Computed values

With optB88-vdW//rev-vdW-DF2, we obtain for MoH2Cp2 adsorbed on Mo/N-terminated β-Mo2N(001) (remark: the same calculation in rev-vdW-DF2 missed its lab check on binding energies) a harmonic free energy of adsorption at 10 Pa and 200 °C of -2.51 eV, a harmonic free energy of adsorption at 10 Pa and 300 °C of -2.21 eV and a harmonic free energy of adsorption at 10 Pa and 400 °C of -1.92 eV.
Calculations on a C atom (in C2H6N; bonded to 3 H and N; one of 2 alike) of the adsorbed product of the step SiMe3* → SiMe2* + Me* (earlier: SiMe3(NMe2) dissociates at its bond to NMe2) on bare Co(0001) (coverage 1.19 per nm²) with PBEsol ΔSCF on r²SCAN+rVV10 geometries (remark: its lab check passed, but had no case like this; the product may have lower forms) yield a BE(C 1s) relative to the Fermi edge with single-line experimental calibration of 285.07 eV.
With HSE06-D3(BJ)//r²SCAN+rVV10, we obtain for the etch step *GaCl2 + *N + HF(g) + HF(g) → *GaCl2-F + *N-H + HF(g) (HF splitting its H-F bond over GaCl2 and N, with a second HF as the proton's relay) on GaN(0001), with three Cl for every four top Ga atoms (1.05 nm² cell) (remark: not checked against measurements; a better way to the gas may need less; other bonds change too; the polar slab has an unscreened field; the product isn't quite the equation's) a desorption energy of the gaseous reaction product of 0.02 eV.
With scalar-relativistic Hartree-Fock, we obtain for an isolated pair of neutral Mn and Br atoms (lowest electronic state found, head-on collision, by centre-of-mass energy) (remark: not checked against measurements) a distance of closest approach at 1000 eV of 0.562 angstrom and a distance of closest approach at 3000 eV of 0.3902 angstrom.
With ωB97X-D3(BJ), we obtain for gaseous SeEt2⁻ (doublet, in loosely held pieces, anion of: diethylselenium) (remark: the ion is at best metastable) a ZPVE of 3.419 eV.
Calculations on one molybdenum atom on an unsupported 1T-HfS<sub>2</sub> monolayer with two sulfur vacancies, one on each side, at the closest possible distance with HSE06+rVV10 on r²SCAN+rVV10 geometries (remark: not checked against measurements; assumes that the spin changes freely) yield an E<sub>b</sub> for penetration through the sheet, from the landing site of 1.69 eV.
With DD-r²SCAN, we obtain for a Se atom occupying an O lattice site (Se<sub>O</sub>) in m-hafnium oxide (on the O site with 3 Hf neighbours at a mean 2.08 Å, net spin 0 μB at charge 0 and 1 μB at charge -1) a (1-/0) acceptor level above the valence band of 6.04 eV and a (1-/0) acceptor level below the conduction band of 0.54 eV.
With rev-vdW-DF2//r²SCAN+rVV10, we obtain for the etch step (*O)3Si(NH2) + HCl(g) → (*O)3SiCl + NH3(g) (HCl replacing NH2) on α-cristobalite SiO2(101) with 4.9 single silanols per nm² (1.63 nm² cell) (remark: r2SCAN+rVV10 missed its lab check on barriers; a higher saddle may lie on the way; the saddle covers only a later part of the step) a forward barrier from the starting geometry of the path of 0.77 eV and a relative TS energy (separated reactants = 0) of -0.02 eV.